compound; space group; system; method; remark; effective mass of electrons [mₑ]
InGa3Al6As6Sb4; C2; -; PBEsol; -; 0.07
CaTlBr3; P21/m; sheet, 1-layer-thick film; HSE06; doubtful; 1.06
Sr3Ta2O8; R-3m; -; PBEsol; -; 0.42
In2SiS3; P-1; sheet, 3L; r²SCAN+rVV10; doubtful: the k-points may have missed a band edge, or a crossing of bands; 0.81
double perovskite LiLa2NbO6; -; -; HISS; doubtful; 1.20
RbNaZnS2; C2/c; -; r²SCAN+SOC; -; 0.28
Y2CI2; R-3m; sheet, 1-layer-thick film; rSCAN; -; 0.34
CdGaNO; Pca21; -; SOGGA; -; 0.11
InAlSe3; R3m; sheet, 1 layer; HSEsol; -; 0.18
Zr2BrCl3I4; P1; -; rev-vdW-DF2; -; 2.57
Cu2Bi2O2SSe; P4mm; -; HISS; -; 0.32
Os4SiGe3; R3; -; r²SCAN; -; 1.84